DFT results

Compound  Symmetry  Case  Method  Density of the melt at 1200 K, by ab initio dynamics [g/cm³]  Density of states at the Fermi level of the melt at 1200 K, by ab initio dynamics [per eV and atom]
LiZnGe3 (lithium zinc germanide)  Pmc21  temperature: 1200, phases: melt  r²SCAN  4.57  0.35